First-principles data

| crystal | space group | system | theory | remark | work function [eV] |
|---|---|---|---|---|---|
| Sc2WBiO8(010) surface | Cmmm | 10.3 Å thin film | TASK | - | 5.84 |
| Nb6VPd(100) surface | I4/mmm | 6.9 Å thin film | HSE06 | - | 4.45 |
| BaNi2Si | - | (100) surface slab, ≈10-Å-thick layer | r²SCAN | - | 2.62 |
| Ti4RhAg | - | (110) surface slab, about 8 Å thick, with iridium in place of the outermost rhodium | r²SCAN | doubtful | 4.03 |
| Co2Pt2Ni3(100) surface | C2/m | 4.0 Å thin film | PBEsol | - | 4.92 |
| HfZrSn | P4/nmm | (001) surface, 7.9 Å film | r²SCAN | - | 3.65 |
| LaCuAlSi2 | I-4m2 | (100) surface, 6.1 Å film | r²SCAN | - | 3.79 |
| Mg5Ga2(001) surface | C2/c | 4.5 Å thin film | HSE06 | - | 3.64 |
| CaRhSn2 | - | (001) surface slab, about 15 Å thick, with lead in place of the outermost tin | SCAN+rVV10 | - | 3.94 |
| Ba3Pd2Ga2(100) surface | Immm | 6.5 Å thin film | r²SCAN | - | 2.60 |
| RuNi3Cu2 | P3m1 | (11-20) surface, 3.8 Å film | HISS | doubtful | 4.29 |
| Co2Pt2NiAl | - | (110) surface slab, about 8 Å thick, with boron in place of the outermost aluminum | r²SCAN | doubtful: this method may have relaxed the cell to another structure than the given one | 4.92 |
| 1T-Ta2CS2 | - | free-standing 2D crystal, 1L | r2SCAN+rVV10 | - | 5.53 |
| MgHf4N5 | - | (001) surface slab, film thickness ~9 Å, {100}-oriented with respect to the parent cubic axes | rev-vdW-DF2 | - | 2.11 |
| Ti3Ir(110) surface | Fm-3m | 4.4 Å thin film | rev-vdW-DF2 | - | 4.19 |
| W2Al | - | (11-20) film, about 13 Å thick ({110} on the underlying cubic axes) | WC | - | 5.04 |
| Zr2Ni4InGa | P-3m1 | (10-10) surface, 7.2 Å film | PBEsol | - | 3.91 |
| Pd3Cu | - | (0001) film, about 9 Å thick, with Mn for the outermost Cu | HSE06 | doubtful | 4.73 |
| Pt3Sn(0001) surface | P63/mmc | 4.6 Å thin film | r²SCAN | - | 5.12 |
| HfTaC2(110) surface | P4/nmm | 4.5 Å thin film | HSE06 | - | 3.02 |
| Ti2MoSb(110) surface | P4/mmm | 12.0 Å thin film | WC | - | 4.39 |
| Ni5CuAl4(110) surface | P4/mmm | 8.1 Å thin film | HSEsol | - | 4.85 |
| Ba4Sr2Ca3(100) surface | C2/m | 9.4 Å thin film | r2SCAN+SOC | - | 2.28 |
| Cs3PtO4 | I4/mmm | (100) surface, 6.7 Å film | PBEsol | - | 3.80 |
| Sr2Ag6Sn | - | (10-10) film, about 10 Å thick (on the ordered crystal's own axes), with Li for the outermost Ag | r²SCAN | - | 2.43 |
| LaPt2B2C(100) surface | I4/mmm | 3.8 Å thin film | PBEsol | - | 4.09 |
| YSc2PtGa3Ge2(010) surface | Amm2 | 5.9 Å thin film | HSE06 | doubtful | 3.69 |
| UMn4P2(001) surface | P42/mnm | 7.1 Å thin film | PBEsol | - | 3.92 |
| MgScIrNi(110) surface | F-43m | 8.8 Å thin film | PBEsol | - | 3.97 |
| Rb3K2AgSb2(10-10) surface | R-3m | 8.7 Å thin film | AM05 | - | 1.23 |
| ScWO4(010) surface | Cmmm | 6.9 Å thin film | PBEsol | - | 4.55 |
| Y6RuGa2(10-10) surface | P-62m | 20.0 Å thin film | PBEsol | - | 3.07 |